Simulation summary

Compound	Space group	Case	Functional	Electronic density of states near the Fermi level (within about 0.2 eV) [states/eV per atom]
Co2MgB2(100) slab	I4/mmm	6.9 Å thick film	AM05	0.403